First-principles data

When a surface Co atom (bonded to 9 Co, and to I of the adsorbate; 0.1 Å above the adsorbate-free surface's top heavy atom; one of 4 alike) beside intact adsorbed SiH2I2 on clean Co(0001) surface (adsorbate coverage of 1.19 per nm²) is calculated with r²SCAN ΔSCF on r²SCAN+rVV10 geometries (remark: its lab check passed, but had no case like this; its calibration, in a metal, may not carry over; at best metastable, as a reacted form is lower; about the mean of a spin-split line), the BE(Co 2p3/2) relative to the Fermi edge with single-line experimental calibration is 778.27 eV.

We ran RPBE//rev-vdW-DF2 on the elementary step Mo(CH2CHCH2)(CO)2* + * → Mo(CO)2* + CH2CHCH2* on Mo(111) (remark: the barrier may be far too high, as the path may not begin at the reactant's lowest pose) and found that its activation barrier relative to the adsorbed reactant is 0.76 eV.

When H3PO4-mediated Si–O bond scission in aqueous SiF3-OTi(OH)3 (a molecular model of titanium silicate) (explicit solvation by 3 further H2O, 1 mol dm⁻³ etchant, by an associative mechanism) is calculated with r²SCAN-D4/SMD//B3LYP-D4 (remark: this method missed its lab check; the vibrations don't confirm a saddle; includes the metal's uptake of water; the metal may hold too few waters; forms with a further bridge, which can be much lower, were left out), the ΔG‡ for Si-O bond cleavage via TS3 measured from the separated reactants at 25 °C is 29.8 kJ/mol.

We ran PBEsol ΔSCF on HSE06 geometries on a Si atom (bonded to 4 Si at 2.34 to 2.58 Å; 2.1 Å from the defect's centre; 6.3 Å into the Si from the interface) at a Si vacancy (charge -1; spin moment 1 μB; 7.7 Å into the Si from the interface) in a stack of SiO2 on (001)-oriented Si with 1.5% compressive biaxial strain applied (remark: atoms' shifts narrowly missed their lab check; one small model of the interface; the frozen core made Si's shifts 12% too large in test molecules; not converged with the cell's size) and found that its initial-state term of ΔEB(Si 2p) relative to the same atom in the defect-free model is -0.45 eV.

When the reaction Rh(hfac)(CO)2* → Rh(CF3C(O)CC(CF3)O)(CO)2* + H* on Rh(100) (hfac: hexafluoroacetylacetonate) is calculated with harmonic transition-state theory on rev-vdW-DF2 (remark: this method missed its lab check on barriers), the log10(kf/s⁻¹) at 200 °C is 2.6, the log10(kf/s⁻¹) at 300 °C is 4.5, the log10(kf/s⁻¹) at 400 °C is 5.8, the log10 of the backward rate constant in site⁻¹ s⁻¹ at 300 °C and unit coverages is 5.0 and the log10 of the probability of reaction per surface impingement from the gas at 300 °C is 0.0.

When Hf migration by the vacancy mechanism in cubic Y2O3 (Ia-3) (path: the lowest for long-range travel, on Y's site, paired with a vacancy of Y, charge -2) is calculated with r2SCAN meta-GGA (remark: a rival form or path lies close; not checked against measurements), the ΔP_min, lowest principal value of the transition-state elastic dipole tensor less the orientational average of the ground-state one (P > 0 for expansion) is -4.9 eV, the middle eigenvalue of ΔP = P_saddle − ⟨P_ground state⟩, with ⟨ ⟩ the average over orientations (positive for lattice expansion) is 7.3 eV and the largest eigenvalue of ΔPij = Pij(saddle) − ⟨Pij(ground state)⟩ averaged over orientations (positive for lattice expansion) is 16.5 eV.

When the etch step (*O)2Si(OH)2 + H2O(g) → (*O)Si(OH)3 + *OH (H2O breaking the Si-O back bond, with a neighbouring group of the surface as the proton's relay; once the site has reacted with 1 H2O) on hydroxylated α-cristobalite SiO2(101) (4.9 OH/nm², single silanols) (simulation cell of 1.63 nm²) is calculated with r²SCAN+rVV10, the ZPE correction to the activation energy from the adsorbed state is -0.09 eV, the ZPE correction to ETS (referenced to the separated reactants) is 0.02 eV, the zero-point energy term in the adsorption energy of the pre-reaction complex is 0.12 eV and the zero-point energy difference, product minus isolated reactants is 0.06 eV.

When Sb replacing N (Sb_N) in wurtzite AlN (P63mc) (charge +3, spin 3/2, about C3v symmetry, nucleus: Al with 4 N at 1.84 to 1.96 Å and 1 Al at 2.55 Å, 4.62 Å from the atom with the most spin, mean of 3 alike) is calculated with HSE06 hybrid DFT (remark: the ground state is unsure; the isotropic part lacks core polarization), the principal ²⁷Al hyperfine coupling of smallest magnitude is 2.44 MHz, the principal ²⁷Al hyperfine coupling of second-largest magnitude is 2.60 MHz and the largest-magnitude principal component of A(²⁷Al) is 5.45 MHz.

When the bond-breaking step AlCl3* → AlCl2* + chlorine adatom on iridium (111) with a preadsorbed AlCl density of 4.8 nm⁻² (in-plane cell area 1.03 nm²) is calculated with harmonic transition-state theory on RPBE//rev-vdW-DF2 (remark: an adsorbed state may be short-lived), the log10(kf/s⁻¹) at 200 °C is 8.7, the log10(kf/s⁻¹) at 300 °C is 9.4 and the log10(kf/s⁻¹) at 400 °C is 9.9.

We ran LAK on r²SCAN geometries on an O atom (bonded to 1 In, 1 Ga and 2 Zn; 2.70 Å from the defect) at an O vacancy (charge +2; the missing O was bonded to 2 In, 1 Ga and 1 Zn; nearest metals In at 2.0 Å, Zn at 2.0 Å, In at 2.4 Å, Ga at 2.6 Å and Ga at 3.6 Å) in non-crystalline In–Ga–Zn oxide with [In]:[Ga]:[Zn] = 2:3:1 (remark: such values missed their lab check; a learned potential made the glass) and found that its C_Q(¹⁷O) is 3.95 MHz.

We ran HSE06 hybrid DFT on Cr replacing Ga (Cr_Ga) in wurtzite GaN (charge -1, spin 2, about C3v symmetry, nucleus: Ga with 4 N at 1.89 to 1.96 Å, 3.2 Å from the atom with the most spin, mean of 6 alike) (remark: the isotropic part lacks core polarization) and found that its principal value of A(⁶⁹Ga) closest to zero is 12.9 MHz, its middle principal value of A(⁶⁹Ga) by magnitude is 14.6 MHz and its ⁶⁹Ga principal hyperfine coupling constant (largest in magnitude) is 15.3 MHz.

We ran HSE06 hybrid DFT on a substitutional Bi dopant adjacent to a substitutional P dopant (Bi_Ge–P_Ge) in Ge-I (overall spin moment 0 μB when the defect charge is +2, 1 μB when it is +1) (remark: one charge is never the lowest (negative U); the pair isn't bound at some charges; such energies were too low in their lab check) and found that its Franck-Condon photoionization energy for electron release from charge +1 is 0.68 eV and its vertical emission energy for recombination of a valence band hole with the defect in charge state +1 is 0.11 eV.

When the etch step (*Si)(*SiH)2SiF + HF(g) + NH3(g) → (*SiH)2SiF2 + *SiH + NH3(g) (HF breaking the Si-Si back bond, with NH3 as the proton's relay) on H-terminated Si(110) (one H per surface Si atom) (simulation cell of 1.25 nm²) is calculated with transition-state theory on HSE06-D3(BJ)//r²SCAN+rVV10 with a CCSD(T) cluster correction (remark: r2SCAN+rVV10 missed its lab check on barriers; the saddle may be that of another motion; this method's largest rise lies between other states), the base-10 logarithm of the first-order rate constant in s⁻¹ for reaction of the adsorbed reactant at 25 °C is -9.8, the base-10 logarithm of the first-order rate constant in s⁻¹ for reaction of the adsorbed reactant at 250 °C is -1.0 and the base-10 logarithm of the first-order rate constant in s⁻¹ for reaction of the adsorbed reactant at 600 °C is 3.6.

When Ga replacing Al adjacent to N replacing O (Ga_Al–N_O) in corundum (Al2O3) (charge 0, spin 1/2, about C1 symmetry, nucleus: N with 1 Ga at 1.89 Å and 3 Al at 1.89 to 2.03 Å, part of the defect and with the most spin) is calculated with r²SCAN on HSE06 geometries (remark: in a test radical the isotropic part was over 25% off the all-electron value), the isotropic hyperfine parameter A_iso of ¹⁴N is 45.5 MHz and the ¹⁴N anisotropic hyperfine constant b (A∥ = a + 2b) is 38.2 MHz.

We ran DFT (PBEsol) on tetragonal (P42/nmc) ZrO2 with Ho on 6.25% of the cation sites and compensating vacancies on 1.56% of the O sites (stress-free, one quasi-random Zr30Ho2O63 cell) (remark: not checked against measurements) and found that its direction-averaged optical permittivity is 5.51.

We ran rev-vdW-DF2 on TaI2(a) → TaI(a) + I(a) on Al-terminated Al3Ta(110) predosed to a coverage of 9.3 C atoms/nm² (in-plane cell area 1.4 nm²) (remark: this method missed its lab check on clean surfaces' barriers; the surface itself rearranges; the layer rearranges into a lower form than its reference; the layer has a lower arrangement that the search missed; counts from the reactant's rearranged layer; the top may be too high, as its layer is in a higher form than the reactant's; the search may have missed a lower arrangement of the layer; may include a further rebuilding of the surface) and found that its transition-state energy relative to the separately adsorbed products is 1.21 eV.

When Hf on In's site in ZnInGaO4 (R3m) (ordered model, charge +1, no free-carrier scattering, 1e20 defects/cm³) is calculated with HSE06 (partly with r²SCAN force constants) + T-matrix and Boltzmann transport (remark: the same calculation in r2SCAN missed its lab check on dopants that give free carriers; the defect's scattering is probably a little low; the real, disordered material conducts heat much less well), the c-axis lattice thermal conductivity κL at room temperature is 16.4 W/(m K).

When the short-circuited Pd(111)/Pca2_1-ZrO2(001)/Pd(111) heterostructure (sharp-interface monodomain model, 8 cation planes, fcc Pd strained to the film's in-plane cell, cubic fluorite reference for P) is calculated with PBEsol on r²SCAN+rVV10 geometries (remark: the same calculation in HSE06 missed its lab check; the electrode is strained by up to 5.9%), the electron barrier height for polarization directed away from the interface is 1.87 eV, the electron barrier Φe at the interface with positive bound polarization charge is 2.52 eV, the p-type Schottky barrier with polarisation pointing away from the interface is 1.96 eV and the hole Schottky barrier height with polarization pointing toward the interface is 1.31 eV.

We ran r²SCAN+rVV10 on the reaction Si-Si + HCl → Si-Cl + H-Si of one molecule with one Si-Si bond in amorphous SiOₓ with x = 1.75 (modelled as Si40O70) (at one 2.3 Å bond picked for a low product, with the attacked Si bonded to 3 O and 1 Si, and the leaving Si to 3 O and 1 Si at angles of 110°, 110° and 111° to the bond) (remark: barely checked against measurements; the glass is a bond-switching model; other bonds change too; probably about 0.2 eV too low, to judge by coupled cluster on molecules; the highest of 2 saddles) and found that its ΔE‡ (relative to the separated gas molecule and glass) is 1.87 eV and its energy barrier relative to the most stable pre-reaction complex at the bond is 2.32 eV.

When the gas-phase dissociative ionization e⁻ + ScH(OiPr)2 → ScH(OiPr)⁺ + OiPr + 2 e⁻ is calculated with B2GP-PLYP-D3(BJ)//ωB97X-D3(BJ) (remark: not checked against measurements), the thermochemical threshold at 0 K is 11.19 eV.

We ran PBEsol on HSE06 geometries on Be on Ga's site in β-Ga2O3 (C2/m) (charge 0, spin 1/2, on the Ga site with 4 O at a mean 1.84 Å, about Cs symmetry, nucleus: Ga with 6 O at 1.94 to 2.09 Å, 4.19 Å from the atom with the most spin, mean of 2 alike) and found that its ⁶⁹Ga nuclear quadrupole coupling eQV_zz/h is 8.91 MHz and its spin density integrated over the atom's Voronoi cell is 0.000 electrons.

When SiCl2* on Mo3Si(110) (Si-terminated) with 14.8 N per nm² pre-adsorbed (in-plane cell area 1.35 nm²) is calculated with rev-vdW-DF2 (remark: the surface itself rearranges; the layer has a lower arrangement that the search missed; may include a further rebuilding of the surface), the nearest surface Mo distance from adsorbate Cl is 2.77 Å, the shortest adsorbate-surface Si-Si bond length is 2.39 Å, the nearest surface Mo distance from adsorbate Si is 2.50 Å and the longest intra-adsorbate Cl-Si bond length is 2.13 Å.

We ran r²SCAN+rVV10 on a near-interfacial H_i defect in the a-Al2O3/single-layer MoS2 heterostructure (2.4 Å deep in the amorphous Al2O3 measured from interface #1, number of bonds: 1 to O for charge +1 e, 1 to H for charge -1 e) (remark: one site in one model; one charge is only metastable; the defect moves or rebonds away from this site; its depth differs with its charge; the same calculation in HSE06 missed its lab check) and found that its Fermi level at the +1/-1 charge-state crossover, relative to the monolayer MoS2 VBM is 2.33 eV.

When Cl at a vacancy trap site in Fe (Im-3m) (FM state, Cl 14-fold coordinated to Fe) is calculated with r²SCAN on rescaled RPBE geometries (remark: not checked against measurements; the small cell strains the interstitial, raising its energy; this functional tends to overestimate metals' moments), the interstitial Cl–vacancy binding energy without zero-point correction (positive = attractive) is 4.25 eV and the vacancy trapping energy of interstitial chlorine (ZPE from RPBE, positive if trapping is favorable) is 4.31 eV.